Crystal	Case	Theory	Remark	Infrared band strength per cell for out-of-plane polarisation [km/mol]
clean (2 × 1) Si(001) surface	band of the Si-H stretch of SiH bonded to three Si (one mode per cell) at the reacting site after the step BH3(g) → BH2* + H* (at the two atoms of one dimer (bare Si and bare Si)), cell area 2.4 nm²	rev-vdW-DF2	not checked against measurements; the product may have lower forms	6.1
amorphous SiO2 with 4.1 OH per nm²	band of the C-C stretch of CH3 bonded to C (mixed with the wag of CH2 bonded to C and Si; one mode per cell) at the reacting site after the step O-H* + Si(nPr)Cl3 → O-Si(nPr)Cl2* + HCl, 1.5 nm² cell	PBEsol	not checked against measurements; one small patch, and a learned potential made the glass; the product may have lower forms	0.3